DFT results

rutile GeO2 (space group P42/mnm), Mn on Ge's site, charge 0, spin 3/2, about D2h symmetry
functional: HSE06 hybrid DFT
N↑ − N↓ summed over all Ge atoms: 0.03 electrons
N↑ − N↓ summed over all Mn atoms: 2.93 electrons
N↑ − N↓ summed over all O atoms: 0.05 electrons

reaction Cu(P(CH3)3)(Cp)* → Cu(Cp)* + P(CH3)3* on Al-terminated θ-CuAl2(001) precovered with 21.9 Cu per nm², 1.83 nm² surface supercell
functional: harmonic transition-state theory on r2SCAN+rVV10//rev-vdW-DF2
remark: the same calculation in rev-vdW-DF2 missed its lab check on clean surfaces' barriers; the layer has a lower arrangement that the search missed; the layer is metastable; may be too fast, as any rise to the separated fragments isn't counted
log10 of the reactive sticking probability at 300 °C: 0.0

diamond cubic Si (space group Fd-3m), interstitial Cr, charge +1, 5 unpaired electrons
functional: r2SCAN + T-matrix
remark: not checked against measurements; leaves out scattering by the defect's spin or reorientation
frequency of the lowest phonon-scattering resonance, sharp or broad, determined from scattering phase shifts: 6.8 THz

(CH3)3CNH2* + O* → CH3C(CH2)(CH3)NH2* + OH* on Mo(110) (10.7 O/nm² precoverage), 1.12 nm² surface supercell
functional: r2SCAN+rVV10//rev-vdW-DF2
remark: the same calculation in rev-vdW-DF2 missed its lab check on clean surfaces' barriers; the layer has a lower arrangement that the search missed; the layer rearranges into a higher form than its reference, and a lower one may exist
reaction barrier referenced to the separately adsorbed reactants: 1.52 eV
ΔETS relative to the clean surface (gas-phase reference for both): 0.49 eV